First-principles data

According to HSE06, the AlHfNiPd(112̄0) surface in P6̄m2, #187 (film thickness 8.3 Å) has a density of states within about 0.2 eV of the Fermi level of 0.394 states/eV per atom. According to HSE06, a film with its surfaces parallel to the (001) planes of CuSn₂Sr (approx. thickness 9 Å, Pb instead of the outermost Sn) has a density of states within about 0.2 eV of the Fermi level of 0.366 states/eV per atom.